rev-vdW-DF2//r²SCAN+rVV10 predicts that the reaction O-H* + Ru(dmpd)2 → O-Ru(dmpd)* + Hdmpd (Ru(dmpd)2 = bis(2,4-dimethylpentadienyl)ruthenium) at a full inhibitor layer of (dimethylamino)trimethylsilane (bound by SiMe3(NMe2) + H* → SiC3H9* + C2H7N; 2.8 per nm²), less one molecule per cell, on amorphous SiO2 with 4.1 OH per nm² (1.45 nm² cell) (remark: not checked against measurements; one patch of a glass that a learned potential made; the slab has a lower form) has a transition-state energy relative to the separated reactants of 0.70 eV, an E_a from the adsorbed state of 1.39 eV, an inhibitor-induced shift in transition-state energy (inhibited minus uninhibited surface, each at its best site) of 0.52 eV, an E(adsorbed products) − E(separated reactants) of 0.40 eV and an E(separated products) − E(separated reactants) of 1.06 eV.